First-principles data

Calculations on LiRh3Zn4(101) (space group I4/mmm) with r2SCAN yield a work function of 3.99 eV.

With r2SCAN+rVV10, we obtain for the (130) surface of Sc3Te (space group Cmcm) a work function of 3.35 eV.

Calculations on the (110) surface of Y2AsSe (space group P4/mmm) with r2SCAN yield a work function of 2.83 eV.

Calculations on AlLa3Pd3(113) (space group Cmcm) with r2SCAN yield a work function of 3.34 eV.